Calculated properties

| compound | symmetry | system | functional | remark | calculated VBM–CBM gap [eV] |
|---|---|---|---|---|---|
| (001)-oriented Ni4Cu4Zn surface | I4/mmm, #139 | 7.1 Å slab | HSE06 | - | 0.00 |
| LaScNiP2 | P63mc | (10-10) surface, 3.5 Å film | PBEsol+DMFT | - | 0.00 |
| (100)-oriented Hg5S2Te3 surface | I-4m2, #119 | 6.7 Å slab | HSE06 | doubtful: the cell's symmetry or starting geometry may have kept it from a lower structure | 0.90 |
| AgAuCl4 (silver tetrachloroaurate) | C2/c, #15 | 2D form, number of layers: 2 | r2SCAN | - | 1.16 |